Simulation summary

Calculations on the etch step (*Ge)2(*GeH)Ge• + CCl4(g) → (*Ge)2(*GeH)GeCl + CCl3(g) (the dangling bond taking Cl from CCl4) on Ge(100)-(2×1), with one H on each dimer atom (1.28 nm² cell) with transition-state theory on HSE06-D3(BJ)//r2SCAN+rVV10 with a ωB97M-V cluster correction (remark: r2SCAN+rVV10 missed its lab check on barriers; semilocal DFT tends to lower or remove radicals' barriers) yield a log10 of the reaction rate per free site in s⁻¹ from the gas phase at 1 Torr and 25 °C of 3.2, a log10 of the reaction rate per free site in s⁻¹ from the gas phase at 1 Torr and 250 °C of 2.7, a log10 of the reaction rate per free site in s⁻¹ from the gas phase at 1 Torr and 600 °C of 2.7, a log₁₀[k(25 °C)/s⁻¹] for reaction from the adsorbed complex of 9.3, a log₁₀[k(250 °C)/s⁻¹] for reaction from the adsorbed complex of 10.6 and a log₁₀[k(600 °C)/s⁻¹] for reaction from the adsorbed complex of 11.4.

With RPBE//rev-vdW-DF2, we obtain for CH3CCH2 adsorbed on Al/Cu-terminated η2-CuAl(001) (axes b < c < a) (remark: the same calculation in rev-vdW-DF2 missed its lab check) a formation energy relative to CH4(g) and H2(g) of 3.37 eV.